r2SCAN with HSE06 band edges + a polaron self-interaction correction predicts that Be on Hf's site in monoclinic HfO2 [P21/c] (remark: the host's gap may be too narrow; the carriers probably lie mostly on the host's atoms) has a double acceptor level (−/2−) above E$_v$ of 1.24 eV and a double acceptor level (−/2−) below E$_c$ of 4.44 eV. DD-RSH-CAM gives Co$_\text{Si}$ in disilicon dinitride oxide [Cmc2$_1$] (remark: less sure for a partly filled d or f shell; the host's gap may be too wide; this method missed its lab check) a donor level (+/0) above E$_v$ of 1.28 eV, a donor ionization energy (+/0) of 6.82 eV, an acceptor ionization energy (0/−) of 2.05 eV, an acceptor level (0/−) below E$_c$ of 6.06 eV, a double acceptor level (−/2−) above E$_v$ of 4.46 eV and a double acceptor level (−/2−) below E$_c$ of 3.64 eV. DD-r2SCAN gives S on O's site in monoclinic ZrO2 [P21/c] (on the O site with 3 Zr neighbours at a mean 2.09 Å, net spin 1 μB at charge +3 and 0 μB at charge +2, in a metastable form at charge +2) (remark: it has rearranged away from the named sites; one charge is never the lowest (negative U)) a triple donor level (3+/2+) above E$_v$ of 1.41 eV and a triple donor level (3+/2+) below E$_c$ of 4.60 eV. G0W0@r2SCAN + r2SCAN relaxation energies gives Al$_\text{i}$ in zircon-type hafnium orthosilicate (remark: a lower state may be missing; the guest may have taken a host atom's site; the host's gap may be too narrow; the carriers probably lie mostly on the host's atoms; not converged with the cell's size; not checked against measurements) a transition level (+/−) above E$_v$ of 6.16 eV. r2SCAN+rVV10 predicts that a single W interstitial in the interior of a freestanding, 2% biaxially compressed 2H-WSe$_2$ monolayer (remark: the same atoms are lower as another defect; such values missed their lab check) has an acceptor ionization energy (0/−) of 1.88 eV, an acceptor level (0/−) below E$_c$ of -0.12 eV, a charge-state transition energy E(0/-1) on the absolute vacuum scale of -3.38 eV, a double acceptor level (−/2−) above E$_v$ of 2.35 eV, a double acceptor level (−/2−) below E$_c$ of -0.59 eV and a charge-state transition energy E(-1/-2) on the absolute vacuum scale of -2.91 eV. HSE06 hybrid DFT gives Pt$_\text{i}$ in α-quartz silicon dioxide (in its lowest form at each charge) (remark: not checked against measurements) a double donor level (2+/+) above E$_v$ of 1.91 eV. DD-r2SCAN gives Vac$_\text{Si}$ in 4H-silicon carbide (in its lowest form at each charge) (remark: its two charges lie on unlike sites or axes; not checked against measurements) a double acceptor level (−/2−) above E$_v$ of 2.60 eV, a d(E$_T$ − E$_V$)/dp, -1/-2 level of 7 meV/GPa and a pressure coefficient of the energy separation from the (-1/-2) level up to the CBM of -4 meV/GPa. r2SCAN+rVV10 + SOC gives an adatom of S on free-standing monolayer 1T-ZrS2 (remark: one charge is never the lowest in HSE06 (negative U); such values missed their lab check) an acceptor ionization energy (0/−) of 2.05 eV, an acceptor level (0/−) below E$_c$ of -0.56 eV, a charge-state transition energy E(0/-1) on the absolute vacuum scale of -4.71 eV, a double acceptor level (−/2−) above E$_v$ of 1.09 eV, a double acceptor level (−/2−) below E$_c$ of 0.40 eV and a charge-state transition energy E(-1/-2) on the absolute vacuum scale of -5.66 eV. r2SCAN meta-GGA predicts that As$_\text{O}$ in zincite (zinc(II) oxide) (in its lowest form at each charge) (remark: not checked against measurements) has a donor level (+/0) above E$_v$ of 0.55 eV, a d(E$_T$ − E$_V$)/dp, +1/0 level of -10 meV/GPa and a pressure coefficient of the energy separation from the (+1/0) level up to the CBM of 20 meV/GPa. r2SCAN meta-GGA predicts that Na$_\text{In}$ in bixbyite indium(III) oxide [Ia$\bar{3}$] (in its lowest form at each charge) (remark: its two charges lie on unlike sites or axes; not checked against measurements) has a transition level (0/2−) above E$_v$ of 0.73 eV, a d(E$_T$ − E$_V$)/dp, 0/-2 level of 9 meV/GPa and a pressure coefficient of the energy separation from the (0/-2) level up to the CBM of 25 meV/GPa. DD-RSH-CAM gives Ge$_\text{Mo}$ in rhombohedral molybdenum disulphide an acceptor ionization energy (0/−) of 0.23 eV, an acceptor level (0/−) below E$_c$ of 1.15 eV, a double acceptor level (−/2−) above E$_v$ of 0.65 eV and a double acceptor level (−/2−) below E$_c$ of 0.73 eV. rev-vdW-DF2 gives Ga_Sn in a puckered SnS single layer without substrate (remark: one charge is never the lowest in HSE06 (negative U); such values missed their lab check) a donor level (+/0) above E$_v$ of 0.86 eV, a donor ionization energy (+/0) of 0.65 eV, a charge-state transition energy E(+1/0) on the absolute vacuum scale of -3.93 eV, an acceptor ionization energy (0/−) of 0.62 eV, an acceptor level (0/−) below E$_c$ of 0.88 eV and a charge-state transition energy E(0/-1) on the absolute vacuum scale of -4.17 eV.